Simulation summary

1. orthorhombic Nb-Ga compound Nb3Ga4 (Immm): rMS-RPBEl average DOS within approximately ±0.2 eV of the Fermi level 0.433 states/eV per atom
2. tetragonal Cu-V-Al compound CuVAl (I4mm): DFT (r2SCAN) average DOS within approximately ±0.2 eV of the Fermi level 0.526 states/eV per atom, avg. Fermi velocity vF 3.465 10⁵ m/s